First-principles data

Formula, Case, Functional, Remark, Result
gas-phase reaction CH3NCHC(CH2)OH → CH2NCHC(CH2)OH + H, -, rev-vdW-DF2//PBE0-D3(BJ), not checked against measurements, enthalpy of reaction at 298 K 339.0 kJ/mol
gaseous Ga(tBu)3, name: tris(tert-butyl)gallium, ωB97M-V//ωB97X-D3(BJ), -, IP_vert 8.04 eV
"Ru(0001)-p(2×2)-O (θ = 1/4, hcp sites)", "C atom (bonded to H, N and 2 C; one of 2 alike) of intact adsorbed SiH3(NiPr2), coverage 0.99 per nm²", r2SCAN ΔSCF on r2SCAN+rVV10 geometries, "its lab check passed, but had no case like this; at best metastable, as a reacted form is lower; the hole is probably overscreened in this small cell", C 1s core-level binding energy relative to EF (calibrated against one experimental peak) 285.71 eV
rearranged form of amorphous SiO2 with OH, "recoil ejection of O from the surface, kick along the outward normal to the O atom, which has 2 O-Si bonds to the surface and lies 1.59 Å below the highest atom, 1.45 nm² cell at 0 K", r2SCAN molecular dynamics, not checked against measurements; a learned potential made the glass, "outward kinetic energy of escaped oxygen (estimated, 12.58 eV recoil) 1.14 eV; outward kinetic energy of escaped oxygen (estimated, 13.34 eV recoil) 2.25 eV"
Ni segregant at the coincidence interface between Rh(111) and β-Si₃N₄(0001), "one solute atom per 1.56 nm², matched at 25:3 surface cells, rotated by 30°, Si3N4 strained by 2% and 2%", r2SCAN meta-GGA, "this method missed its lab check; an idealized interface, with no sites tried inside the Si3N4; the host has moments that may be an artifact", "solute-induced change in the work of separation per solute atom in the Rice-Wang model, solute on the Rh side after fracture (negative = embrittling) 0.08 eV; ΔW_sep (solute on the Rh fracture surface) 0.01 J/m²"
the reaction HF* → F* + H* on Mo(110) precovered with 10.7 F per nm², 1.12 nm² cell, RPBE//rev-vdW-DF2, "the layer rearranges into a higher form than its reference, and a lower one may exist; the layer has a lower arrangement that the search missed", reverse barrier referenced to the products adsorbed separately 1.65 eV
"AlN(10-10), with one OH on each top Al and one H on each top N", "Cl atom (in ClMoO2; bonded to Mo) of the adsorbed product of the step O-H* + MoO2Cl2 → O-MoO2Cl* + HCl, coverage 1.08 per nm²", r2SCAN ΔSCF on r2SCAN+rVV10 geometries, "not checked against measurements; the surface is metastable, as it has a lower form; the product may have lower forms", Cl 2p3/2 binding energy minus that of Cl bonded to Mo in gaseous MoO₂Cl₂ -2.62 eV; Cl 2p3/2 initial-state shift vs. Mo-bound Cl in MoO₂Cl₂(g) -1.63 eV; screening contribution to the Cl 2p3/2 binding energy shift with respect to Cl bound to Mo in gaseous MoO₂Cl₂ -0.99 eV
"Si0.5Ge0.5(100)-(2×1), with one H on each dimer atom", "etch step (*Si)SiH3 + *Ge-H → *Si + *Ge + SiH4(g) (SiH4 leaving, with a neighbour's H; once the site has reacted with 2 H2), at the Si that starts bonded to H at 1.48, H at 1.48, H at 1.49 and Si at 2.35 Å, whose 2.35 Å bond breaks, 1.22 nm² cell", r2SCAN+rVV10, may include the relief of strain in an etched pit; one random arrangement of the alloy, "change in outward dipole moment per cell after the reaction step and removal of any gaseous product, relative to the surface before the step -0.02 e Å"
OH-covered amorphous InGaZnO₄ (6.9 nm⁻²), "etch step *Ga + *OH + HF(g) + H2O(g) → *Ga-F + H2O(g) + H2O(g) (HF turning OH into H2O, with H2O as the proton's relay, with its F going to Ga), 1.16 nm² cell", RPBE//r2SCAN+rVV10, "not checked against measurements; no saddle was found; one patch of a glass that a learned potential made; the barrier from the intact adsorbed state is unknown; the surface is metastable, as it has a lower form", "highest overall barrier between any state and a later state, with the desorption step counted 0.19 eV"
"TiO₂:Zn,Ta (rutile, 2 Zn_Ti + 4 Ta_Ti in 12 f.u.)", "lowest arrangement found, stress-free, space group Cmm2", r2SCAN+rVV10, not checked against measurements, computed energy band gap 2.7 eV
an isolated pair of neutral Cl and Pb atoms, lowest electronic state found, scalar-relativistic r2SCAN, -, HOMO level at 0.7 Å separation -2.66 eV; HOMO level at 0.8 Å separation -2.58 eV; HOMO level at 0.9 Å separation -2.61 eV; HOMO level at 1 Å separation -2.68 eV; HOMO level at 1.1 Å separation -2.78 eV; HOMO level at 1.2 Å separation -2.86 eV
interstitial Ga atom in porous organosilicate glass (SiCOH) with two methyls per three Si atoms, "charge 0, mean over cells' lowest sites", r2SCAN meta-GGA, this method missed its lab check; the glass is a bond-switching model, distance from Ga to its nearest neighbor 2.76 Å